Calculated properties

When an ordered monolayer of the phosphonic acid C10H6F17O3P (R-PO(OH)2 → RPO3H* + H*, R = 1H,1H,2H,2H-perfluorodecyl, H* on a surface anion) on HfO₂(001) (monoclinic, clean surface) (1.9 molecules/nm², 1 per cell) is calculated with optB88-vdW on rev-vdW-DF2 geometries (remark: this kind of calculation missed its lab check; such changes were mostly too negative; protons moved, so the layer isn't quite the equation's product; includes a rearrangement of the surface; the reference surface relaxed to a lower form), the change in work function on coating (the step in the vacuum level, with no band bending) is -0.80 eV. When an ordered monolayer of the alkyne C10H18 (R-C≡CH → RCC* + ½ H2, R = octyl) on bare Cu(100) substrate (4.51 molecules/nm², 2 per cell) is calculated with BEEF-vdW on rev-vdW-DF2 geometries (remark: this kind of calculation missed its lab check; such changes were mostly too negative), the change in work function on coating is -1.63 eV. When an ordered monolayer of the thiol C11H24OS (R-SH → RS* + ½ H2, R = 11-hydroxyundecyl) on bare W(110) substrate (4.72 molecules/nm², 1 per cell) is calculated with optB88-vdW on rev-vdW-DF2 geometries (remark: this kind of calculation missed its lab check; such changes were mostly too negative; noisy by about 0.05 eV), the change in work function on coating is -2.93 eV. When an ordered monolayer of the carboxylic acid C5H10O2 (R-COOH → RCOO* + H*, R = butyl, H* on a surface anion) on pristine (0001) face of the α polymorph of Al₂O₃ (2.56 molecules/nm², 1 per cell) is calculated with optB88-vdW on rev-vdW-DF2 geometries (remark: this kind of calculation missed its lab check; such changes were mostly too negative), the change in work function on coating (the step in the vacuum level, with no band bending) is -0.99 eV. We ran optB88-vdW on rev-vdW-DF2 geometries on an ordered monolayer of the thiol C12H26S (R-SH → RS* + H*, R = dodecyl, H* on a surface anion) on bare rutile TiO2(110) (2.61 molecules per nm², 1 per cell) (remark: this kind of calculation missed its lab check; sensitive to the slab's thickness; such changes were mostly too negative) and found that its change in work function on coating (the step in the vacuum level, with no band bending) is -0.75 eV. When an ordered monolayer of the carboxylic acid C13H23F3O2 (R-COOH → RCOO* + ½ H2, R = 12,12,12-trifluorododecyl) on bare Ru(0001) (4.54 molecules per nm², 2 per cell) is calculated with optB88-vdW on rev-vdW-DF2 geometries (remark: this kind of calculation missed its lab check; such changes were mostly too negative; noisy by about 0.05 eV), the change in work function on coating is 0.41 eV. We ran rev-vdW-DF2 on an ordered monolayer of the thiol C11H24S (R-SH → RS* + H*, R = undecyl, H* on a surface anion) on clean Cu₂O(111) (3.23 molecules/nm², 1 per cell) (remark: this kind of calculation missed its lab check; such changes were mostly too negative; a non-stoichiometric surface may be more stable; includes a rearrangement of the surface) and found that its change in work function on coating (the step in the vacuum level, with no band bending) is -1.39 eV. We ran BEEF-vdW on rev-vdW-DF2 geometries on an ordered monolayer of the carboxylic acid C13H10O2 (R-COOH → RCOO* + ½ H2, R = biphenyl-4-yl) on clean TiN(100) (4.48 molecules/nm², 2 per cell) (remark: this kind of calculation missed its lab check; such changes were mostly too negative) and found that its change in work function on coating is -0.09 eV.